First-principles data

TiIr4 (I4/m, #87)
functional: hybrid DFT (HSE06)
DOS near EF (about ±0.4 eV): 0.456 states/eV per atom

HfZrMoN3 (P63mc, #186)
functional: HISS
DOS near EF (about ±0.4 eV): 0.396 states/eV per atom

Ti4Co7Ni (P2/m, #10)
functional: hybrid DFT (HSE06)
DOS near EF (about ±0.4 eV): 0.880 states/eV per atom

LaTe2 (Pmmn, #59), at the lattice parameters of LaSe2
functional: DFT (r2SCAN)
DOS near EF (about ±0.4 eV): 0.174 states/eV per atom

SrCd2InSn (Fmm2, #42)
functional: vdW-DF-cx
DOS near EF (about ±0.4 eV): 0.245 states/eV per atom

BaTiMnAs2O (Pmmm, #47)
functional: DFT (r2SCAN)
DOS near EF (about ±0.4 eV): 0.446 states/eV per atom
spin polarization near EF: -5.16 %
largest local magnetic moment (spin contribution): 3.600 μ_B

Sc6CoPtCu4 (C2/m)
functional: hybrid DFT (HSE06)
DOS near EF (about ±0.4 eV): 0.461 states/eV per atom

HfWTiN3 (P-3m1)
functional: HSEsol
DOS near EF (about ±0.4 eV): 0.352 states/eV per atom

Ta4Ni7Ir (C2/m, #12)
functional: r²SCAN+rVV10
DOS near EF (about ±0.4 eV): 0.930 states/eV per atom
enthalpy of mixing ΔH_mix from the Cmmm end members TaIr2 and TaNi2: -16.71 meV per atom

InAl6Sb3As4 (C2/m, #12), under 2 GPa pressure
functional: vdW-DF-cx
DOS near EF (about ±0.4 eV): 0.367 states/eV per atom

Ru2PdPtO8 (Immm, #71)
functional: MS0
DOS near EF (about ±0.4 eV): 0.527 states/eV per atom

NbSe3S8 (C2, #5)
functional: HSE06+D3(BJ)
DOS near EF (about ±0.4 eV): 0.263 states/eV per atom

Ti3Se2S4 (C2/m, #12)
functional: vdW-DF3-opt2
DOS near EF (about ±0.4 eV): 0.307 states/eV per atom
Hill shear modulus: 29.58 GPa
polycrystalline Young's modulus (Hill): 71.29 GPa
highest Γ-point phonon frequency of the simulation cell: 355.9 cm⁻¹
Poisson's ratio from the Hill-averaged bulk and shear moduli: 0.205

In3B3As4Sb2 (P3m1, #156)
functional: SCAN
DOS near EF (about ±0.4 eV): 0.155 states/eV per atom

CuAgGe4P6 (Cm, #8)
functional: DFT-PBEsol
DOS near EF (about ±0.4 eV): 0.138 states/eV per atom
Hill shear modulus: 42.90 GPa
polycrystalline Young's modulus (Hill): 109.8 GPa
highest Γ-point phonon frequency of the simulation cell: 397.4 cm⁻¹
enthalpy of mixing ΔH_mix from the Imm2 end members CuGe2P3 and AgGe2P3: 6.746 meV per atom
Poisson's ratio from the Hill-averaged bulk and shear moduli: 0.280

Hf2ZrGa3Al6 (Fmmm, #69), under biaxial strain of -0.8% in the (001) plane
functional: DFT-PBEsol
DOS near EF (about ±0.4 eV): 0.316 states/eV per atom
E_strain: 2.041 meV per atom
average in-plane normal stress (+ tensile, − compressive): -2.473 GPa

Fe2Zn2OSe3 (C222, #21), at the lattice parameters of Fe2Zn2OTe3
functional: DFT-PBEsol
DOS near EF (about ±0.4 eV): 0.752 states/eV per atom
highest Γ-point phonon frequency of the simulation cell: 306.1 cm⁻¹
largest local magnetic moment (spin contribution): 3.081 μ_B

NiSn2Pb2 (Immm, #71)
functional: rev-vdW-DF2
DOS near EF (about ±0.4 eV): 0.536 states/eV per atom

Mg3Al (Fmmm, #69)
functional: rev-vdW-DF2
DOS near EF (about ±0.4 eV): 0.424 states/eV per atom

ordered MgHf0.5Ti0.5Ag4 (Immm, #71)
functional: DFT (r2SCAN)
DOS near EF (about ±0.4 eV): 0.405 states/eV per atom
highest Γ-point phonon frequency of the simulation cell: 242.6 cm⁻¹
enthalpy of mixing ΔH_mix from the Cmmm end members MgTiAg4 and MgHfAg4: 0.906 meV per atom

Ca10CuAg (I4/mmm, #139), under biaxial strain of +2.4% in the (110) plane
functional: hybrid DFT (HSE06)
DOS near EF (about ±0.4 eV): 0.833 states/eV per atom
E_strain: 6.248 meV per atom
average in-plane normal stress (+ tensile, − compressive): 1.012 GPa

PdPtAg10 (C2/m, #12)
functional: DFT (r2SCAN)
DOS near EF (about ±0.4 eV): 0.255 states/eV per atom
highest Γ-point phonon frequency of the simulation cell: 178.2 cm⁻¹
enthalpy of mixing ΔH_mix from the Cmmm end members PdAg5 and PtAg5: -2.306 meV per atom

WCr2O8 (P-3m1, #164), at the lattice parameters of WMo2O8
functional: hybrid DFT (HSE06)
DOS near EF (about ±0.4 eV): 0.254 states/eV per atom

Y5Pb2O12 (C2/m), on the lattice of Y5Ge2O12
functional: hybrid DFT (HSE06)
DOS near EF (about ±0.4 eV): 0.426 states/eV per atom

Nb3In (P4/mmm, #123)
functional: DFT (r2SCAN)
DOS near EF (about ±0.4 eV): 0.608 states/eV per atom

ordered Zr0.5Ti2.5Sn (I4/mmm, #139)
functional: DFT (r2SCAN)
DOS near EF (about ±0.4 eV): 1.301 states/eV per atom
highest Γ-point phonon frequency of the simulation cell: 260.1 cm⁻¹

1T-VSe2
functional: DFT-PBEsol
DOS near EF (about ±0.4 eV): 0.710 states/eV per atom
spin polarization near EF: 21.87 %
largest local magnetic moment (spin contribution): 0.731 μ_B

CV2 (P-3m1)
functional: hybrid DFT (HSE06)
DOS near EF (about ±0.4 eV): 0.347 states/eV per atom

LaCoGe (P4/nmm, #129)
functional: PBEsol+SOC
DOS near EF (about ±0.4 eV): 0.903 states/eV per atom
largest local magnetic moment (spin contribution): 0.702 μ_B
largest magnitude of the atomic orbital moment μL: 0.043 μ_B

BaMgAl3 (F222, #22)
functional: DFT-PBEsol
DOS near EF (about ±0.4 eV): 0.378 states/eV per atom

Al3Co4Si4 (I-43m, #217)
functional: MS-B86bl
DOS near EF (about ±0.4 eV): 0.382 states/eV per atom

PtAuAl4 (P4/mmm, #123)
functional: rMS-RPBEl
remark: doubtful
DOS near EF (about ±0.4 eV): 0.387 states/eV per atom